Computed values

lutetium nickel borocarbide(100) slab (I4/mmm), 3.4 Å film / DFT-PBEsol / average nearest-neighbor distance 1.794 Å / vertical distance between the film's topmost and bottommost nuclei 2.042 Å / separation of the closest pair of atoms 1.477 Å
CdHgSSe(11$\bar{2}$0) slab (P3m1), 4.3 Å film / DFT-PBE / average nearest-neighbor distance 2.514 Å / vertical distance between the film's topmost and bottommost nuclei 2.755 Å / separation of the closest pair of atoms 2.475 Å